3C-SiC (F-43m), H at an interstitial site, 3C polytype, charge 0, spin 1/2, about Cs symmetry, nucleus: Si with 1 H at 1.66 Å and 3 C at 1.82 Å, with the most spin / DFT-HSE06 (remark: this charge is never the stable one; the cell is far too small for this state) / Voronoi spin population of the atom 0.124 electrons / local s-channel spin population (PAW-sphere projection) 0.006 electrons / integrated p spin density inside the atomic PAW sphere 0.058 electrons / d-orbital spin population in the atom's PAW sphere 0.003 electrons
diamond cubic Si (Fd-3m), W on Si's site, charge 0, spin 1, about Td symmetry, nucleus: Si with 4 Si at 2.36 Å, 4.53 Å from the atom with the most spin, mean of 12 alike / DD-PBE0 on HSE06 geometries / Voronoi spin population of the atom 0.003 electrons
Si2N2O (Cmc21), O on N's site next to a vacancy of Si, charge -2, spin 1/2, about C1 symmetry, nucleus: Si with 2 O at 1.65 to 1.67 Å and 2 N at 1.66 to 1.75 Å, part of the defect, 1.66 Å from the atom with the most spin / r²SCAN on HSE06 geometries / Voronoi spin population of the atom 0.007 electrons
beta-Si<sub>3</sub>N<sub>4</sub>, Fe on the Si site, charge 0, spin 2, about Cs symmetry, nucleus: N with 2 Si at 1.73 to 1.74 Å and 1 Fe at 1.81 Å, 1.81 Å from the atom with the most spin / r²SCAN on HSE06 geometries (remark: the ground state is unsure) / Voronoi spin population of the atom 0.048 electrons
rutile (TiO<sub>2</sub>), vacant O site, charge +1, spin 1/2, about Cs symmetry, nucleus: Ti with 6 O at 1.91 to 1.99 Å, 3.51 Å from the atom with the most spin / DFT-HSE06 (remark: the defect's images may have set the spin's place; its structure isn't quite that of the measured centre) / Voronoi spin population of the atom 0.019 electrons / local s-channel spin population (PAW-sphere projection) 0.001 electrons / integrated p spin density inside the atomic PAW sphere 0.001 electrons / d-orbital spin population in the atom's PAW sphere 0.020 electrons
monoclinic HfO<sub>2</sub> (P2<sub>1</sub>/c), Mo at an interstitial site, charge -3, spin 1/2, about C1 symmetry, nucleus: Hf with 7 O at 2.06 to 2.34 Å and 1 Mo at 2.73 Å, 2.73 Å from the atom with the most spin / r²SCAN on HSE06 geometries (remark: this charge is never the stable one) / Voronoi spin population of the atom 0.052 electrons
α-quartz SiO<sub>2</sub> (P3<sub>2</sub>21), F on the O site adjacent to F on the O site, charge -1, spin 1/2, about C1 symmetry, nucleus: Si with 1 F at 1.65 Å, 2 O at 1.70 Å and 1 Si at 2.35 Å, part of the defect and with the most spin / PBEsol on HSE06 geometries (remark: this charge is never the stable one) / Voronoi spin population of the atom 0.411 electrons
monoclinic InGaZnO<sub>4</sub> (P2/m), Re on the Ga site, Ga and Zn ordered in rows, charge +3, spin 1/2, about Cs symmetry, nucleus: In with 6 O at 2.11 to 2.36 Å, 3.72 Å from the atom with the most spin, mean of 2 alike / DFT-HSE06 / Voronoi spin population of the atom 0.001 electrons / integrated p spin density inside the atomic PAW sphere 0.001 electrons
wurtzite GaN (P63mc), Fe on Ga's site next to a vacancy of N, charge +3, spin 5/2, about C3v symmetry, nucleus: Ga with 4 N at 1.91 to 2.00 Å and 1 Fe at 2.71 Å, 2.71 Å from the atom with the most spin, mean of 3 alike / DFT-HSE06 / Voronoi spin population of the atom 0.002 electrons / integrated p spin density inside the atomic PAW sphere -0.002 electrons / d-orbital spin population in the atom's PAW sphere 0.006 electrons
monoclinic HfZrO<sub>4</sub> (Pc), vacant Hf site, polar orthorhombic phase, Hf and Zr in alternate (001) planes, charge -3, spin 1/2, about C1 symmetry, nucleus: Hf with 7 O at 2.02 to 2.24 Å, 2.11 Å from the atom with the most spin / PBEsol on HSE06 geometries (remark: this charge is never the stable one) / Voronoi spin population of the atom -0.009 electrons
GaP, interstitial Ga, charge 0, spin 1/2, about Cs symmetry, nucleus: P with 5 Ga at 2.37 to 2.62 Å, 2.43 Å from the atom with the most spin, mean of 2 alike / PBEsol on HSE06 geometries (remark: this charge is never the stable one; the state is in doubt) / Voronoi spin population of the atom 0.039 electrons